Compound; Case; Functional; Remark; Result
reduced-density amorphous InGaZnO4 (ρ = 5.24 g cm⁻³); O atom (bonded to 3 In and 1 Ga at 2.08 to 2.17 Å), quenched, defect-free, sample ID 7; HSE06 on r2SCAN geometries; "such values missed their lab check; a learned potential made the glass"; electric quadrupole coupling constant C_Q of the O-17 nucleus -2.77 MHz
Ru(0001) slab with an ordered (2×2) overlayer of O adatoms in threefold hcp positions (¼ monolayer); "C atom (bonded to N and 2 C; 2.1 Å above the adsorbate-free surface's top heavy atom) of intact adsorbed benzotriazole, surface coverage 0.99 nm⁻²"; PBEsol ΔSCF on r2SCAN+rVV10 geometries; not checked against measurements; core-level C 1s binding-energy shift (relative to C bonded to N and 2 C in gaseous benzotriazole, 1.38, 1.40 and 1.41 Å from its heavy neighbours, after adding the adsorbate-free surface's work function) -0.55 eV
α-cristobalite SiO2(101) with 4.9 single silanols per nm²; "surface O atom (bonded to H and Si, and to Hf of the adsorbate; level with the adsorbate-free surface's top heavy atom) beside the adsorbed product of the step O-H* + Hf(OEt)4 → O-Hf(OEt)3* + EtOH, coverage 0.61 per nm²"; HSE06 ΔSCF on r2SCAN+rVV10 geometries; "its lab check passed, but had no case like this; the product may have lower forms"; "O 1s BE (vs. E_vac of the adsorbate-free surface, one-point calibration to experiment) 538.99 eV; O 1s CLS relative to the substrate component 1.04 eV"
OH-terminated amorphous HfO2 (6.7 OH nm⁻²); (dimethylamino)trimethylsilane adsorbed, slab cell with a surface area of 1.19 nm²; rev-vdW-DF2//r2SCAN+rVV10; "not checked against measurements; one patch of a glass that a learned potential made"; non-dissociative adsorption energy (negative if bound) -0.89 eV